{"compound": "CsAgS3", "space_group": "C2/c", "system": "+2% biaxial strain in the (001) plane", "method": "DFT (r2SCAN)", "cell volume per atom [Å³ per atom]": 29}
{"compound": "SnSiC2", "space_group": "R3m", "method": "rev-vdW-DF2", "cell volume per atom [Å³ per atom]": 14}
{"compound": "K₂HgSiTe₄", "space_group": "P4₂/mcm", "system": "P4̄2m atomic arrangement with 0% mixed pairs", "method": "DFT-PBEsol", "formation energy per atom [eV/atom]": -0.5}
{"compound": "FeMn₆Pd", "space_group": "Pmm2", "method": "MACE-MPA-0 (machine-learned potential)", "Voigt–Reuss–Hill shear modulus [GPa]": 62.97, "Young's modulus (Voigt–Reuss–Hill average) [GPa]": 159.3, "Poisson's ratio νH in the Hill approximation": 0.265, "longitudinal acoustic velocity (polycrystalline average) [km s⁻¹]": 4.788, "speed of sound (shear waves, polycrystal) [km s⁻¹]": 2.708, "elastic-constant Debye temperature TD [K]": 392.9}
{"compound": "MgCu2In2S5", "space_group": "P1", "method": "PET-OMAD-S (machine-learned potential)", "formation energy per atom [eV/atom]": -0.7}
{"compound": "MoCo2Pt", "space_group": "I4/mmm", "method": "MACE-MPA-0 (machine-learned potential)", "Voigt–Reuss–Hill shear modulus [GPa]": 134.2, "Young's modulus (Voigt–Reuss–Hill average) [GPa]": 345.4, "elastic stiffness c11 [GPa]": 378.3, "elastic stiffness c12 [GPa]": 210.5, "elastic stiffness c13 [GPa]": 209.3, "elastic stiffness c33 [GPa]": 421.9}
{"compound": "ScHf₄Tl₅", "space_group": "P4/mmm", "method": "PET-OMat-S (machine-learned potential)", "elastic stiffness c44 [GPa]": 49.43, "Poisson's ratio νH in the Hill approximation": 0.309, "longitudinal acoustic velocity (polycrystalline average) [km s⁻¹]": 3.142, "speed of sound (shear waves, polycrystal) [km s⁻¹]": 1.651, "elastic-constant Debye temperature TD [K]": 194.4}
{"compound": "TiW₅Al₂", "space_group": "P4̄m2", "method": "EAM (force field)", "remark": "without LO-TO splitting", "highest-frequency Γ mode without LO–TO splitting [cm^-1]": 388}
{"compound": "TaCo₂Al₃", "space_group": "P4/mmm", "method": "SevenNet-0 (machine-learned potential)", "formation energy per atom [eV/atom]": -0.5}
{"compound": "Pd5SnP", "space_group": "P4/mmm", "method": "DFT (r2SCAN)", "formation energy per atom [eV/atom]": -0.6}
{"compound": "U₂N₂Te", "space_group": "P3̄m1", "method": "AM05", "magnetization M [μB/atom]": 0.8}
{"compound": "CsCoS2", "space_group": "Immm", "method": "DFT-PBEsol", "electronic DOS in a window of about ±0.2 eV centered on the Fermi energy [states/eV per atom]": 0.684, "degree of spin polarisation around EF [%]": -34.59, "maximum site-projected spin moment [μB]": 0.444}